Computed values

Formula  Space group  Theory  c33 [GPa]  c44 [GPa]  Poisson's ratio (Hill)  Longitudinal wave speed c_L in a polycrystal [km/s]  Transverse acoustic velocity v_T in polycrystalline form [km/s]  θ_D from elastic constants [K]
CaCo2PbSi  I4mm, no. 107  GGA-PBEsol  105.2  56.93  0.265  4.496  2.541  324.2
Al4CuTi5  P4/mmm, no. 123  GGA-PBEsol  175.7  114.5  0.265  6.969  3.938  524.7